[r2SCAN+rVV10] ferric telluride (Fe₂Te₃) in No. 12: total magnetic moment per atom = 0.00 μB per atom
[r2SCAN] BW₆ in No. 38: total magnetic moment per atom = 0.00 μB per atom
[r2SCAN+rVV10] Se₄Sn₃Sr in No. 221: bulk modulus = 53 GPa
[r2SCAN+rVV10] Sc2Te3 in Pbcn, no spin: ΔE_f = -1.36 eV/atom
[r2SCAN] BCoFe in No. 69: bulk modulus = 263 GPa
[r2SCAN+rVV10] GeTe₃W in No. 10: volume = 28.8 A^3/atom
[r2SCAN] NiFeN in P4/mmm (remark: the magnetic order is undecided): largest site-resolved magnetic moment = 2.65 μ_B, μ_0M_s = 1.15 T, magnitude of the spin polarization at the Fermi level = 24 %, E(lowest non-FM order) − E(FM) = 2 meV per magnetic atom
[r2SCAN+rVV10] AlBi₄In₃ in No. 111: computed band gap E_g = 0.00 eV